Calculated properties

At the MVS level, Hf4N (Pm-3m) shows a computed Eg of 0.00 eV.

At the DFT (PBEsol) level, Y3AsS2 (P-3m1) shows an in-plane ρ0 × λ (⊥ c) of 14.72 10⁻¹⁶ Ω m², an out-of-plane (c-axis) ρλ product of 18.89 10⁻¹⁶ Ω m², a Poisson's ratio (Hill) of 0.256, an isotropic aggregate VP of 5.684 km s⁻¹, an aggregate shear-wave velocity VS of 3.257 km s⁻¹ and an elastic Debye temperature θD of 387.5 K.

At the DFT (PBEsol) level, WTi3C4 (Pmm2) (remark: without LO-TO splitting) shows a highest optical phonon frequency at Γ of 685 cm^-1.

At the PET-OMAD-S (machine-learned potential) level, hafnium zirconate (HfZrO4) (P-4m2) ([001], [110] shear strain component = +3%) shows a ΔE vs. the undeformed cell of 1.134 meV atom⁻¹ and a shear component of the stress tensor of 1.049 GPa.

According to DFT (r2SCAN), Ag2CuSbSe4 (I-42m) has a ΔEf of -0.16 eV atom⁻¹.

At the DFT (r2SCAN) level, Cs5RbAu2Br4 (C2) shows a mean high-frequency relative permittivity of 2.792 and a mean long-wavelength refractive index of 1.671.

According to HSE12, PdAuO2 (R-3m) (using the PdGaO2 cell parameters) has a computed Eg of 0.00 eV.

At the r2SCAN+rVV10 level, antiperovskite Mn3AgN (remark: not the ground state) shows a net magnetization of 2.18 μB/atom.

According to DFT-LDA, VCoSi (F-43m) has a lowest zone-centre optic mode frequency (negative when imaginary) of 314.9 cm^-1.

At the r2SCAN+D3(BJ) level, ScAlSb2S6 (R3m) shows a ΔEf of -0.99 eV atom⁻¹.

At the DFT (r2SCAN) level, ScPd4AlGa2 (P4/mmm) shows a density of states within about 0.2 eV of the Fermi energy of 0.406 states/eV per atom.

At the GFN1-xTB (tight binding) level, copper tetraiodomercurate (Cu2HgI4) (P-42m) (remark: doubtful) shows a directionally averaged hole effective mass (harmonic mean) of 1.581 m_0.

At the DFT (r2SCAN) level, Zn4Se3Te (Cm) shows a directionally averaged hole effective mass (harmonic mean) of 0.316 m_0.

According to HSE06+D3(BJ), C2F6O3 (P-1) (remark: without LO-TO splitting) has a highest optical phonon frequency at Γ of 1321 cm^-1.

According to SG4, Zr2Cd (I4/mmm) has a cell volume per atom of 21.5 Å3/atom.

According to DFT-LDA, W (P6/mmm) has a lowest zone-centre optic mode frequency (negative when imaginary) of -199.4 cm^-1.

According to DFT (r2SCAN), ZnPb4Se2Te3 (I-4m2) has a ΔEf of -0.36 eV atom⁻¹.

At the hybrid DFT (HSE06) level, lanthanum trialuminide (LaAl3) (Pm-3m) shows a cell volume per atom of 21.8 Å3/atom.

At the DFT (PBEsol) level, Li5YO4 (C2/m) shows an effective mass of electrons of 0.65 m_0.

At the hybrid DFT (HSE06) level, AlB3N4 (P-43m) (4 GPa) shows a computed direct band gap of 5.048 eV.

At the r2SCAN+D3(BJ) level, Freon 31 (CH2ClF) (P2_1) (2 GPa) shows a lowest zone-centre optic mode frequency (negative when imaginary) of 85.34 cm^-1.

At the LAK level, K3HF2 (P-3m1) (remark: doubtful: it includes the strain energy of another functional's geometry) shows a ΔEf of -2.13 eV atom⁻¹.

According to DFT (PBEsol), Cd5S4Se (R3m) (4 GPa) has a computed direct band gap of 0.763 eV.

At the DFT (r2SCAN) level, Ba4N2FCl (R-3m) shows a density of 5.187 g/cm3, a mean nearest-neighbor separation of 2.861 Å, an a of 4.048 Å, a cell length c of 42.76 Å and a ⟨dNN⟩ (Cl site, 6-fold coordination) of 3.324 Å.